Calculated properties

1. TlMgAlCl6 in P312: r2SCAN+rVV10 shifted to the HSE06 gap RI (long-wavelength limit) 1.77, high-frequency dielectric constant 3.14, n at 589 nm 1.80, zero-frequency electronic birefringence Δn(0) 0.028, birefringence at 589 nm 0.032, Abbe number V<sub>d</sub> 35
2. Y<sub>4</sub>Mg<sub>3</sub>Ir<sub>2</sub> in P2/m, #10: r2SCAN shortest Y–Ir distance 2.72 angstrom, shortest Mg–Ir distance 2.91 angstrom
3. Sr2Au17 in R-3m: r2SCAN plasma frequency ω<sub>p</sub> 4.06 eV, Fermi velocity v<sub>F</sub> (rms) 7.54 ×10⁵ m/s, ρ<sub>0λ</sub> product 24.1 ×10⁻¹⁶ Ω m², smallest principal plasma frequency 3.44 eV, ħω_p (max) 5.08 eV, ρ × λ (best axis) 17.2 ×10⁻¹⁶ Ω m²
4. Y4Bi2TeSe in P2/m: r2SCAN+rVV10 mean Y Bader volume 17.1 Å³, mean Bi Bader volume 42.9 Å³, mean Te Bader volume 40.5 Å³, mean Se Bader volume 34.8 Å³
5. MnFeSe<sub>2</sub> in P-4m2, #115: r2SCAN+rVV10 DOS effective mass m<sub>d</sub>* of the conduction band 3.3 m₀, N<sub>c</sub> at room temperature 1.5e+20 cm^-3, energy distance to the next-lowest conduction band with the same spin orientation 0.29 eV, hole effective mass 6.1 m₀, hole DOS mass m<sub>dh</sub> 7.9 m₀, VB effective density of states at room temperature 5.6e+20 cm^-3
6. Cr3Al8 in C2/m: r2SCAN net spin moment 0.00 μB/atom
7. Sc<sub>2</sub>Ir<sub>3</sub>Si<sub>4</sub> in Cmce, #64: r2SCAN DOS at the Fermi level (SOC included) 0.40 per eV per atom, E<sub>coh</sub> (SOC) 6.06 eV/atom
8. Tl<sub>2</sub>CuVS<sub>4</sub> in Fddd, #70: r2SCAN+rVV10 magnitude of e²qQ/h at the S site 6.58 MHz, position of the highest-frequency peak in the sulfur NQR spectrum 3.29 MHz